Simulation summary

DD-r2SCAN + one-dimensional multiphonon theory with HSE06 coupling run on alpha-aluminum(III) oxide (R-3c), hafnium-for-aluminum substitution (Hf_{Al}), total magnetic moment 0 μB for q = +1 and 1 μB for q = 0 (remark: from an extrapolated curve; such values missed their lab check badly, and real capture can be far faster) finished: direct nonradiative multiphonon electron capture cross section at T = 300 K, initial charge state +1 = 4.2e-16 cm²
r2SCAN + one-dimensional multiphonon theory with HSE06 coupling run on 4H-carborundum, selenium-for-carbon substitution (Se_{C}), h configuration on the C sublattice, M(q = +2) = 0 μ_B, M(q = +1) = 1 μ_B (remark: other routes probably dominate; such values missed their lab check badly, and real capture can be far faster) finished: direct MPE hole capture cross section at 300 K (initial charge +1) = 2.9e-24 cm²
HSE06 + one-dimensional multiphonon theory run on InGaZnO4 (P2/m), Hg on Ga's site, with its cations ordered, net spin 1 μB at charge 0 and 0 μB at charge -1 (remark: from an extrapolated curve; other routes probably dominate; such values missed their lab check badly, and real capture can be far faster) finished: direct MPE hole capture cross section at 300 K (initial charge -1) = 2.1e-17 cm², direct MPE hole capture cross section at 150 K (initial charge -1) = 2.6e-17 cm², direct MPE hole capture cross section at 450 K (initial charge -1) = 1.9e-17 cm², nonradiative hole capture coefficient at 300 K, direct multiphonon emission, for a centre initially in charge state -1 = 1.7e-10 cm³/s, activation energy of the hole capture cross section near 300 K for charge state -1 = 0.00 eV
DD-r2SCAN + one-dimensional multiphonon theory with HSE06 coupling run on elemental silicon-I, substitutional magnesium atom (Mg_{Si}), total magnetic moment 1 μB for q = -1 and 0 μB for q = -2 (remark: the carrier changes its orbital on the way; such values missed their lab check badly, and real capture can be far faster) finished: direct nonradiative multiphonon electron capture cross section at T = 300 K, initial charge state -1 = 1.8e-17 cm²
r2SCAN + one-dimensional multiphonon theory with HSE06 coupling run on wurtzite gallium mononitride (P6_3mc), platinum-for-gallium substitution (Pt_{Ga}), total magnetic moment 1 μB for q = +2 and 2 μB for q = +1 (remark: such values missed their lab check badly, and real capture can be far faster) finished: direct MPE hole capture cross section at 300 K (initial charge +1) = 8.3e-18 cm²
r2SCAN + one-dimensional multiphonon theory with HSE06 coupling run on monoclinic HfO2 (P21/c), Ir on Hf's site, net spin 3 μB at charge +2 and 2 μB at charge +1, in a metastable form at charge +1 (remark: the spin is unsure; the host also self-traps holes; such values missed their lab check badly, and real capture can be far faster) finished: direct MPE hole capture cross section at 300 K (initial charge +1) = 1.5e-18 cm²
HISS + one-dimensional multiphonon theory with HSE06 coupling run on 3C-gallium monophosphide, gold-for-gallium substitution (Au_{Ga}), total magnetic moment 2 μB for q = 0 and 1 μB for q = -1 (remark: the spin is unsure; from an extrapolated curve; other routes probably dominate; such values missed their lab check badly, and real capture can be far faster) finished: direct MPE hole capture cross section at 300 K (initial charge -1) = 3.4e-18 cm²
r2SCAN + one-dimensional multiphonon theory with HSE06 coupling run on monoclinic ZrO2 (P21/c), Al on Zr's site, net spin 2 μB at charge +1 and 1 μB at charge 0 (remark: the same atoms are lower as another defect; the host also self-traps holes; from an extrapolated curve; such values missed their lab check badly, and real capture can be far faster) finished: direct MPE hole capture cross section at 300 K (initial charge 0) = 1.1e-17 cm²
HISS + one-dimensional multiphonon theory with HSE06 coupling run on β-Si3N4 (P63/m), Nb on Si's site, net spin 2 μB at charge -1 and 1 μB at charge -2 (remark: such values missed their lab check badly, and real capture can be far faster) finished: direct nonradiative multiphonon electron capture cross section at T = 300 K, initial charge state -1 = 3.4e-17 cm²
HSE06 + one-dimensional multiphonon theory run on quartz (silicon(IV) oxide) (P3_221), zirconium-for-silicon substitution (Zr_{Si}), total magnetic moment 0 μB for q = 0 and 1 μB for q = -1 (remark: the same atoms are lower as another defect; such values missed their lab check badly, and real capture can be far faster) finished: direct nonradiative multiphonon electron capture cross section at T = 300 K, initial charge state 0 = 4.2e-18 cm², direct nonradiative multiphonon electron capture cross section at T = 150 K, initial charge state 0 = 7.6e-21 cm², direct nonradiative multiphonon electron capture cross section at T = 450 K, initial charge state 0 = 5.1e-17 cm², electron trapping coefficient at 300 K via direct multiphonon emission, trap charge state 0 prior to capture = 7.1e-11 cm³/s, thermal activation energy of σ_n near 300 K, electron capture at q = 0 = 0.19 eV
r2SCAN + one-dimensional multiphonon theory with HSE06 coupling run on hafnium zirconate (Pc), tungsten-for-hafnium substitution (W_{Hf}), total magnetic moment 2 μB for q = -2 and 1 μB for q = -3 (remark: one charge is never the lowest (negative U); such values missed their lab check badly, and real capture can be far faster) finished: direct nonradiative multiphonon electron capture cross section at T = 300 K, initial charge state -2 = 2.7e-20 cm²
HSE06 + one-dimensional multiphonon theory run on zinc-blende GaAs (F-43m), Pt on Ga's site, net spin 1 μB at charge 0 and 0 μB at charge -1 (remark: the spin is unsure; a lower electronic state was found; from an extrapolated curve; other routes probably dominate; such values missed their lab check badly, and real capture can be far faster) finished: direct MPE hole capture cross section at 300 K (initial charge -1) = 3.5e-18 cm², direct MPE hole capture cross section at 150 K (initial charge -1) = 6.8e-21 cm², direct MPE hole capture cross section at 450 K (initial charge -1) = 6.5e-17 cm², nonradiative hole capture coefficient at 300 K, direct multiphonon emission, for a centre initially in charge state -1 = 5.3e-11 cm³/s, activation energy of the hole capture cross section near 300 K for charge state -1 = 0.21 eV
r2SCAN + one-dimensional multiphonon theory with HSE06 coupling run on sinoite (disilicon dinitride oxide), nitrogen vacancy defect (Vac_{N}), total magnetic moment 0 μB for q = +1 and 1 μB for q = 0 (remark: the same atoms are lower as another defect; from an extrapolated curve; other routes probably dominate; depends on where the coupling is taken; such values missed their lab check badly, and real capture can be far faster) finished: direct nonradiative multiphonon electron capture cross section at T = 300 K, initial charge state +1 = 1.5e-20 cm²
DD-r2SCAN + one-dimensional multiphonon theory with HSE06 coupling run on CuAu-I ordered InGaAs2, iridium-for-gallium substitution (Ir_{Ga}), total magnetic moment 1 μB for q = +1 and 2 μB for q = 0 (remark: the spin is unsure; other routes probably dominate; such values missed their lab check badly, and real capture can be far faster) finished: direct nonradiative multiphonon electron capture cross section at T = 300 K, initial charge state +1 = 2.3e-21 cm²
HISS + one-dimensional multiphonon theory with HSE06 coupling run on diamond-cubic germanium, vacancy–carbon defect pair (Vac_{Ge}–C_{Ge}), total magnetic moment 2 μB for q = -2 and 1 μB for q = -3 (remark: the spin is unsure; from an extrapolated curve; such values missed their lab check badly, and real capture can be far faster) finished: direct nonradiative multiphonon electron capture cross section at T = 300 K, initial charge state -2 = 8.8e-17 cm²
HISS + one-dimensional multiphonon theory with HSE06 coupling run on β-gallium sesquioxide (C2/m), carbon-for-oxygen substitution (C_{O}), O site with 4 Ga ligands, mean bond length 2.01 Å, net spin moment 1 μB when the charge is -1 and 0 μB when it is -2, metastable geometry at charge -1 (remark: other routes probably dominate; such values missed their lab check badly, and real capture can be far faster) finished: direct nonradiative multiphonon electron capture cross section at T = 300 K, initial charge state -1 = 1.2e-20 cm²